First-principles data

Compound; Case; Method; Remark; q at EF of the electrode [e]; Bader electron transfer from the defect to the electrode; Ti–O bond length, the shortest bond of the Ti atom [Å]; net Bader charge of the Ti atom [e]
substitutional Ti_Al in the a-Al2O3-based stack between TiN(001) electrodes, O excess 5.2 nm⁻²; 4-fold O-coordinated site in a-Al2O3, 9.4 Å from the electrode's outermost plane at interface 1, 8.6×10¹³ cm⁻²; hybrid DFT (HSE06); one site in one model; 1; 0.36; 1.780; 2.37